Simulation summary

perovskite ThTaN<sub>3</sub> was studied in r²SCAN with spin–orbit coupling, where its spin-splitting parameter α of the conduction band equals 0.00 eV Å.